{"compound": "SiH₂Cl₂ adsorbate on a clean CoSi₂(111) substrate ending in a Si/Co/Si trilayer", "system": "coverage 0.91 per nm², intact", "method": "r²SCAN+rVV10", "remark": "at best metastable, as a reacted form is lower in r2SCAN+rVV10", "smallest interatomic distance between non-bonded adsorbate Cl and surface Si atoms [Å]": 3.76, "largest change in silicon-chlorine bond length on adsorption [Å]": 0.004, "largest change in silicon-hydrogen bond length on adsorption [Å]": 0.003}